DFT results

hydroxylated (101) face of α-cristobalite (SiO<sub>2</sub>) bearing 4.9 Q³ silanols per nm², etch step (*O)3SiBr + HCl(g) → (*O)2SiBrCl + *OH (HCl breaking the Si-O back bond), 1.63 nm² cell | transition-state theory on HSE06-D3(BJ)//r2SCAN+rVV10 with a ωB97M-V cluster correction (remark: r2SCAN+rVV10 missed its lab check on barriers) | log10(r/s⁻¹) for barrier crossing per vacant site from the gas at 1 Torr and 25 °C -23.9 | log10(r/s⁻¹) for barrier crossing per vacant site from the gas at 1 Torr and 250 °C -12.8 | log10(r/s⁻¹) for barrier crossing per vacant site from the gas at 1 Torr and 600 °C -6.9 | log10 of the rate constant in s⁻¹ for reaction from the adsorbed state at 25 °C -19.2 | log10 of the rate constant in s⁻¹ for reaction from the adsorbed state at 250 °C -5.9 | log10 of the rate constant in s⁻¹ for reaction from the adsorbed state at 600 °C 1.1
otherwise hydrogen-terminated Si(001) 2x1 surface with rebonded SB-type steps, reaction NH3(g) → NH2* + H* (dissociative adsorption) at the two atoms of the upper terrace's last dimer (bare Si and bare Si), 4.73 nm² cell | transition-state theory on HSE06-D3(BJ)//r2SCAN+rVV10 with a CCSD(T) cluster correction (remark: r2SCAN+rVV10 missed its lab check on barriers) | log10(rate/s⁻¹) per free site from the gas at 1 Torr, 400 °C 4.2 | log10(rate/s⁻¹) per free site from the gas at 1 Torr, 600 °C 3.8 | log10(rate/s⁻¹) per free site from the gas at 1 Torr, 800 °C 3.6 | log10(rate/s⁻¹) per free site from the gas at 1 Torr, 1000 °C 3.5 | log10 of the rate constant in s⁻¹ from the adsorbed state at 400 °C 7.4 | log10 of the rate constant in s⁻¹ from the adsorbed state at 600 °C 8.7